Computed values

Within r2SCAN, monoclinic K2SnHfSe4 (P2/m, no. 10) is found to have a mean bond length at the Se site for 6-fold coordination of 3.071 Å.
Within r2SCAN, Mg2Cd2SeS3 (Pmm2) is found to have a mean bond length at the Se site for 6-fold coordination of 2.728 Å.
monoclinic Se2PtS6 (C2/m, no. 12) was studied in r2SCAN+D3(BJ), where its mean bond length at the Se site for 6-fold coordination equals 2.517 Å.
monoclinic ordered Ba0.25Sr0.5Ca0.25Se0.25S0.75 (Pm, no. 6) was studied in r2SCAN, where its mean bond length at the Se site for 6-fold coordination equals 3.100 Å and its mean bond length at the S site for 6-fold coordination equals 3.055 Å.
Sr4PbTe3Se2 (Cm) was studied in r2SCAN, where its mean bond length at the Se site for 6-fold coordination equals 3.203 Å and its mean bond length at the Te site for 6-fold coordination equals 3.297 Å.
orthorhombic ordered CaSn2Se0.5S2.5 (Cmmm, no. 65) was studied in PBEsol, where its mean bond length at the Se site for 6-fold coordination equals 2.892 Å.
Within r2SCAN, monoclinic ordered NaLaSe0.5S1.5 (Cm, no. 8) is found to have a mean bond length at the Se site for 6-fold coordination of 3.017 Å and a mean bond length at the S site for 6-fold coordination of 2.963 Å.
Within r2SCAN, La3NOSe2 (C2/m) is found to have a mean bond length at the Se site for 6-fold coordination of 3.205 Å.
Hf4TeSe3 (C2) was studied in r2SCAN, where its mean bond length at the Se site for 6-fold coordination equals 2.747 Å and its mean bond length at the Te site for 6-fold coordination equals 2.804 Å.
Na2YScSe4 (P2/m) was studied in r2SCAN, where its mean bond length at the Se site for 6-fold coordination equals 2.902 Å.
monoclinic Na2YScSe3S (Pm, no. 6) was studied in r2SCAN, where its mean bond length at the Se site for 6-fold coordination equals 2.884 Å and its mean bond length at the S site for 6-fold coordination equals 2.840 Å.
Within r2SCAN, orthorhombic ordered Zr2Se0.25S0.75 (Imm2, no. 44) is found to have a mean bond length at the Se site for 6-fold coordination of 2.730 Å.